Calculated properties

| Compound | Space group | Theory | E<sub>f</sub> [eV per atom] |
|---|---|---|---|
| MgAl<sub>2</sub>Te<sub>3</sub>Se | Aem2 | r²SCAN+rVV10 | -0.76 |
| Be<sub>2</sub>GeSiAs<sub>4</sub> | P222<sub>1</sub> | r²SCAN+rVV10 | -0.27 |